r2SCAN+rVV10 gives a bilayer of BiTeCl (Cl-Bi-Te from the bottom) on BiTeCl (Te-Bi-Cl from the bottom) with its upper layer shifted 5/12 of the cell's long diagonal from AbC CbA stacking (sites lettered from the bottom, anions in capitals, AbC AcB is at 1/3) (remark: not checked against measurements) a stacking energy with respect to AbC AcB of 15.49 meV per unit cell, a van der Waals gap (distance between facing atomic planes) of 2.796 Å and an electrostatic potential offset between vacuum plateaus (top minus bottom) of -36.2 mV.
r2SCAN+rVV10 predicts that a bilayer of SnSSe (S-Sn-Se from the bottom) in AbC BaC stacking (sites lettered from the bottom, anions in capitals) (remark: not checked against measurements) has a stacking energy with respect to AbC AcB of -5.03 meV per unit cell, an electrostatic potential offset between vacuum plateaus (top minus bottom) of 524.1 mV and an electron transfer from the bottom layer to the top layer of 2.60 ×10¹² cm⁻².
r2SCAN+rVV10 gives a heterobilayer of SnSSe atop ZrS2 obtained from AbC CbA stacking by shifting the upper layer 5/6 of the cell's long diagonal, S-Sn-Se from the bottom (sites lettered from the bottom, anions in capitals, strained to a common lattice, AbC AcB is at 1/3) (remark: not checked against measurements) a stacking energy with respect to AbC AcB of 48.53 meV per unit cell, a van der Waals gap (distance between facing atomic planes) of 3.395 Å and an electrostatic potential offset between vacuum plateaus (top minus bottom) of 350.8 mV.
optB86b-vdW predicts that HfSSe stacked AbC BaC on a ZrS2 layer, its Se side down and S side up (Se-Hf-S) (sites lettered from the bottom, anions in capitals, strained to a common lattice) (remark: not checked against measurements; sensitive to the choice of valence shells) has a stacking energy with respect to AbC AcB of 5.41 meV per unit cell and a van der Waals gap (distance between facing atomic planes) of 3.070 Å.
r2SCAN+rVV10 gives a heterobilayer of ZrSSe atop ZrS2 obtained from AbC CbA stacking by shifting the upper layer 7/12 of the cell's long diagonal, Se-Zr-S from the bottom (sites lettered from the bottom, anions in capitals, strained to a common lattice, AbC AcB is at 1/3) (remark: not checked against measurements) a stacking energy with respect to AbC AcB of 8.67 meV per unit cell, a van der Waals gap (distance between facing atomic planes) of 3.172 Å and an electrostatic potential offset between vacuum plateaus (top minus bottom) of 20.2 mV.